First-principles data

With transition-state theory on rev-vdW-DF2//r2SCAN+rVV10, we obtain for the reaction Ru(tmm)(CO)3 → Ru(tmm)(CO)2* + CO* (Ru(tmm)(CO)3 = tricarbonyl(trimethylenemethane)ruthenium) at a full inhibitor layer of N,N-dimethylaniline (bound by PhNMe2 → C8H10N* + ½ H2; 1.9 per nm²), less one molecule per cell, on Ru(0001) (clean surface) (1.57 nm² cell, gas at 10 Pa) (remark: not checked against measurements; with estimated vibrations) a log10(net TOF / s⁻¹) at 150 °C, without competing reactions of 4.2, a log10(net TOF / s⁻¹) at 250 °C, without competing reactions of 4.2 and a log10(net TOF / s⁻¹) at 350 °C, without competing reactions of 4.1.
Calculations on the reaction Ir(cod)* → Ir(cyclo[CH2CH2CHCHCH2CHCHCH])* + H* on Al/Ir-terminated IrAl(110) (cod: 1,5-cyclooctadiene) with harmonic transition-state theory on rev-vdW-DF2 (remark: this method missed its lab check on barriers) yield a 200 °C forward rate constant, log10(k/s⁻¹) of 3.1, a 300 °C forward rate constant, log10(k/s⁻¹) of 4.8, a 400 °C forward rate constant, log10(k/s⁻¹) of 6.0 and a log10 of the reverse rate coefficient in s⁻¹ per surface site at 300 °C, for unit coverages of the reacting species of 4.3.
With r2SCAN+rVV10, we obtain for the reaction GeH4(g) + Cl* → H* + GeH3Cl(g) (exchange with a surface group; the two bonds swap partners) at a surface Si atom on Cl-covered Si(001)-2×1, strained by −3.0% in its plane (2.22 nm² cell) a d(H–Si) at the TS (bond formed) of 1.58 angstrom, a d(Ge–Cl) at the TS (bond formed) of 2.56 angstrom, a transition-state interatomic distance of the H–Ge bond broken in the reaction of 1.89 angstrom, a transition-state interatomic distance of the Si–Cl bond broken in the reaction of 2.40 angstrom and a lower bound on the TS imaginary frequency of 300 cm^-1.
With RPBE-D3//r2SCAN+rVV10, we obtain for AlCl3 adsorbed on the clean anatase TiO2(101) surface (coverage 0.86 per nm², intact) (remark: not checked against measurements; counts from the monomer, though the vapour can be largely dimers) an adsorption energy E_ads (negative = exothermic) of -2.27 eV.
With r2SCAN ΔSCF on r2SCAN+rVV10 geometries, we obtain for a surface Ga atom (bonded to 2 O and 3 F; 1.2 Å below the surface's top heavy atom; one of 4 alike) of fluorinated β-Ga2O3(010), with 2.9 terminal F and 8.7 bridging F per nm² (remark: its lab check passed, but had no case like this; the surface is metastable, as it has a lower form; its calibration, in a metal, may not carry over) a Ga 2p3/2 ionization potential (IP, relative to vacuum, aligned to one experimental line) of 1125.61 eV.
Calculations on gaseous InMe(OMe) (name: methoxo(methyl)indium) with binary-encounter-Bethe (BEB) theory on Hartree-Fock orbitals with an ωB97M-V threshold (remark: not checked against measurements) yield a total electron-impact ionization cross section Q_ion(50 eV) of 10.7 Å², a total electron-impact ionization cross section Q_ion(70 eV) of 11.5 Å², a total electron-impact ionization cross section Q_ion(100 eV) of 11.4 Å², a total electron-impact ionization cross section Q_ion(200 eV) of 9.36 Å², a total electron-impact ionization cross section Q_ion(500 eV) of 5.71 Å² and a total electron-impact ionization cross section Q_ion(1000 eV) of 3.53 Å².
With PBEsol + defect scattering theory, we obtain for ScSi [Cmcm] (remark: not checked against measurements; this defect holds the excess only below a site fraction of about 5e-15 at 400 °C) a residual resistivity per at.% excess Si in the dilute limit, with Sc vacancies as the compensating defect of 79.8 μΩ cm.
With PBE0-D3(BJ)/SMD//B3LYP-D4, we obtain for the aqueous cleavage of the Si-Si bond of Si(SiH3)2(OH)-SiH3 (a cluster model of silicon) by F⁻ (6 further explicit waters, etchant at 1 mol/L, associative path) (remark: this method missed its lab check; the change with temperature is unreliable; rough, as its top isn't a saddle) a log10 of the per-bond transition state theory rate in s⁻¹ at 80 °C in 1 M etchant of 1.1.
With PBEsol ΔSCF on r2SCAN+rVV10 geometries, we obtain for an N atom (in NH2; bonded to 2 H, and to 2 Ir of the surface) of the adsorbed product of the step NH3 → NH2* + H* (NH3 dissociates at a bond to H) on bare Ir(111) (coverage 0.98 per nm²) (remark: the product may have lower forms) a N 1s binding energy (referenced to the Fermi level, calibrated to one measured line) of 398.54 eV.
Calculations on a surface Mo atom (bonded to O and 10 Mo, and to C of the adsorbate; 1.0 Å below the adsorbate-free surface's top heavy atom) beside intact adsorbed MgCp2 on Mo(110) surface with a 1/2 ML (2×1) oxygen overlayer in threefold sites (coverage 0.89 per nm²) with r2SCAN on r2SCAN+rVV10 geometries (remark: partly dissociated, with a bond stretched by over 18%) yield a Bader effective charge of molybdenum in the ground state of 0.50 e and an atoms-in-molecules (AIM) charge on Mo with the core vacancy present and its charge counted of 0.06 e.
With rev-vdW-DF2//r2SCAN+rVV10, we obtain for BiCl3 adsorbed on hydroxylated α-Al2O3(0001), with 15.3 bridging OH per nm² (coverage 0.73 per nm², intact) (remark: not checked against measurements) an adsorption energy E_ads (negative = exothermic) of -1.92 eV.
Calculations on a H_i center in cubic Y2O3 (in its lowest form at each charge) with DD-r2SCAN (remark: not checked against measurements) yield a lowest principal value of the elastic dipole tensor for q = +1, EF = E_VBM (positive = expansive) of 0.2 eV, a middle eigenvalue of the elastic dipole tensor, charge state +1, EF at the valence band maximum (positive for lattice expansion) of 2.3 eV and a maximum eigenvalue of the elastic dipole tensor Pij for q = +1 and EF = E_VBM (positive = expansive) of 4.7 eV.
Calculations on fcc Al(100) capped with a thin melt-quenched Al2O3 layer (layer of 51 atoms per nm², mean of 2 samples, 128 Å² surface cell) with PBEsol + Boltzmann transport (remark: the same calculation in r2SCAN missed its lab check; a learned potential made the layer) yield a diffuse scattering fraction 1 - p (0 for specular scattering) of 0.731 and a (ρ − ρ_bulk)·d per surface of a thick film of 7.74 μΩ cm nm.
Calculations on an In atom (bonded to 5 O; 3.62 Å from the defect) at an O vacancy holding one H (charge +1; as H on metal; the missing O was bonded to 2 In, 1 Ga and 1 Zn; nearest metals In at 1.8 Å, Zn at 2.2 Å, Ga at 2.2 Å, In at 2.5 Å and Zn at 3.4 Å) in amorphous In-Ga-Zn oxide (In:Ga:Zn = 1:3:6) with LAK on r2SCAN geometries (remark: such values missed their lab check, which had only other elements; a learned potential made the glass; includes a lasting rearrangement of the glass) yield a ¹¹⁵In NMR quadrupolar coupling parameter C_Q of 261 MHz.
With LAK on r2SCAN geometries, we obtain for an In atom (bonded to 5 O; to 6 O without the defect; 2.26 Å from the defect) at an O vacancy (charge 0; the missing O was bonded to 1 In and 2 Ga; nearest metals Ga at 1.5 Å, Ga at 1.5 Å, In at 2.3 Å, Ga at 2.7 Å and Ga at 3.5 Å) in amorphous oxide with a metal composition of In:Ga:Zn = 2:3:1 (remark: such values missed their lab check, which had only other elements; a learned potential made the glass) a ¹¹⁵In NMR quadrupolar coupling parameter C_Q of 353 MHz.
With RPBE on r2SCAN geometries, we obtain for germanium diffusing by the vacancy mechanism in NiAl [Pm-3m] (on Ni's site, paired with a vacancy of Ni) (remark: the same calculation in r2SCAN missed its lab check; an upper bound) a diffusion activation energy at constant vacancy concentration of 2.30 eV.